[r2SCAN meta-GGA] Pt3Rh2 (#139): average Bader volume of Rh = 13.4 Å^3, average Bader volume of Pt = 15.6 Å^3
[r2SCAN+rVV10] BaAt2 (#189): average Bader volume of Ba = 29.7 Å^3, average Bader volume of At = 52.3 Å^3
[r2SCAN+rVV10] Pu2YTl3Te6 (#12): average Bader volume of Tl = 32.3 Å^3, average Bader volume of Y = 16.7 Å^3, average Bader volume of Pu = 23.5 Å^3, average Bader volume of Te = 43.4 Å^3
[r2SCAN meta-GGA] Au2RhSc (#123): average Bader volume of Sc = 9.8 Å^3, average Bader volume of Rh = 17.8 Å^3, average Bader volume of Au = 19.3 Å^3